## HfZrTi4N6 (space group C2), +1.12% shear strain between [001] and [010]
rev-vdW-DF2 results
density of states within about 0.4 eV of the Fermi energy: 0.410 states/eV per atom

## hexagonal TaW2N3 (space group P-62c), +1.2% biaxial strain in the (0001) plane
r2SCAN results
density of states within about 0.4 eV of the Fermi energy: 0.463 states/eV per atom

## orthorhombic CuCo6 (space group Cmcm)
PBE results
density of states within about 0.4 eV of the Fermi energy: 1.031 states/eV per atom
spin polarization around the Fermi energy: -68.17 %
largest local spin magnetic moment μ_spin: 1.740 μB

## orthorhombic Fe2Co2PtNi (space group Amm2), -2% biaxial strain in the (001) plane
PBE results
density of states within about 0.4 eV of the Fermi energy: 0.991 states/eV per atom
spin polarization around the Fermi energy: -57.48 %
largest local spin magnetic moment μ_spin: 2.784 μB
strain energy per atom: 3.413 meV atom⁻¹
⟨σ∥⟩ (tension positive): -1.669 GPa